Simulation summary

Task: estimate the PBE0-D3(BJ)//ωB97X-D3(BJ) result for gaseous AlCl2(Me-amd) (name: dichloro(N,N'-dimethylacetamidinato)aluminium) (remark: not checked against measurements; the ion is at best metastable; a dipole-bound anion wouldn't show in this basis).
Answer: adiabatic electron affinity EA_ad -0.03 eV